Calculated properties

SCAN run on Ta2NbIr3In3 in Amm2 (remark: doubtful: it includes the strain energy of another functional's geometry) finished: ΔE_f = -0.34 eV atom⁻¹
RPA@r2SCAN run on BaNbAs2 in R-3m finished: ΔE_f = -0.78 eV atom⁻¹
r2SCAN run on NiBi2O6 in Pnnm finished: ΔE_f = -0.98 eV atom⁻¹
MS2 run on Sb3S3O in P63/m (remark: doubtful: it includes the strain energy of another functional's geometry) finished: ΔE_f = -0.39 eV atom⁻¹